{"compound": "α-quartz SiO2(0001) with a geminal silanol density of 9.7 nm⁻²", "system": "Zr atom (in C12H33N4Zr; bonded to 4 N, and to O of the surface) of reacted Zr(NEtMe)4 (turned into C12H33N4Zr (with H from the slab, on O)), at a coverage of 0.70/nm²", "method": "PBEsol ΔSCF on r2SCAN+rVV10 geometries", "remark": "not checked against measurements; other products may be lower; less sure for a transition metal in a compound", "core-level Zr 3d5/2 binding-energy shift (relative to Zr bonded to 4 N in gaseous Zr(NEtMe)4) [eV]": 0.49}
{"compound": "hydroxylated monoclinic ZrO2(-111), with 4.5 bridging OH per nm²", "system": "surface Zr atom (bonded to 8 O; 1.6 Å below the adsorbate-free surface's top heavy atom) beside reacted acetylacetone (enol) (split into C5H7O2 (on Zr) and H (on O)), coverage 0.75 per nm²", "method": "HSE06 ΔSCF on r2SCAN+rVV10 geometries", "remark": "its lab check passed, but had no case like this; other products may be lower; less sure for a transition metal in a compound", "Zr 3d5/2 binding energy shift relative to the substrate peak [eV]": 0.35}
{"compound": "bare α-Al2O3(0001)", "system": "Zr atom (bonded to 4 Cl, and to 3 O of the surface) of intact adsorbed ZrCl4, coverage 0.73 per nm²", "method": "HSE06 ΔSCF on r2SCAN+rVV10 geometries", "remark": "not checked against measurements; less sure, as electrons probably drifted into a level that the hole pulls down; less sure for a transition metal in a compound", "Zr 3d5/2 core-level shift with respect to Zr bound to 4 Cl atoms in gaseous ZrCl4 [eV]": -1.32}
{"compound": "hydroxylated monoclinic HfO2(-111), with 2.3 terminal OH and 2.3 bridging OH per nm²", "system": "Zr atom (in Cl3Zr; bonded to 3 Cl, and to 3 O of the surface) of reacted ZrCl4 (split into Cl3Zr (on Hf and O) and Cl (on Hf)), coverage 0.76 per nm²", "method": "HSE06 ΔSCF on r2SCAN+rVV10 geometries", "remark": "not checked against measurements; other products may be lower; less sure for a transition metal in a compound", "Zr 3d5/2 core-level shift with respect to Zr bound to 4 Cl atoms in gaseous ZrCl4 [eV]": -2.12}